Computed values

## Li₃Ag (Fm3̄m, cubic), (110) slab, 11.3 Å thick film
PBEsol results
remark: doubtful
mean density of states in a window of roughly ±0.2 eV centred on EF: 0.432 states/eV per atom

## rutile VO2 (P42/mnm), (001) surface, 7.1 Å film
PBE results
mean density of states in a window of roughly ±0.2 eV centred on EF: 0.453 states/eV per atom
spin polarization P close to the Fermi level: 95.30 %
largest on-site spin moment: 0.991 Bohr magnetons